Simulation summary

| compound | case | theory | remark | result |
|---|---|---|---|---|
| α-cristobalite SiO2(101) with a single-silanol density of 4.9 nm⁻² | band of the O-H stretch of weakly hydrogen-bonded OH bonded to Si (one mode per cell) at the reacting site before the step O-H* + Si(nPr)Cl3 → O-Si(nPr)Cl2* + HCl, 1.6 nm² cell | rev-vdW-DF2 | such values missed their lab check in r2SCAN+rVV10 | harmonic vibrational frequency 3540 1/cm |
| otherwise H-covered Si(001)-2×1 | band of the antisymmetric Ge-H stretch of GeH3 bonded to Ge (4 modes per cell) at the reacting site after the step Ge2H6(g) → GeH3* + GeH3* (at neighbouring atoms of two dimers in one row (bare Ge and bare Ge)), 2.4 nm² cell | rev-vdW-DF2 | the product may have lower forms | mean harmonic wavenumber weighted by IR intensity 2063 1/cm |